LDA run on tetragonal Ca₂LiPSe (P4/mmm), (001) in-plane biaxial strain of -1.5% finished: average volume per atom = 24 Å3/atom
PET-OMat-S (machine-learned potential) run on triclinic SnAlNaTeSe₃ (P1) finished: enthalpy of formation = -0.7 eV/atom
LDA (VWN) run on tetragonal La-Nb-Ru compound LaNb₂Ru₃ (P4/mmm) finished: average DOS within approximately ±0.4 eV of the Fermi level = 0.698 states/eV per atom
GGA-PBEsol run on NiGe (P213) finished: Hill shear modulus = 39.00 GPa, VRH Young's modulus = 108.0 GPa, elastic stiffness constant C11 = 196.8 GPa, elastic stiffness constant C12 = 135.6 GPa, elastic stiffness constant C44 = 45.88 GPa, Poisson's ratio (Voigt–Reuss–Hill average) = 0.385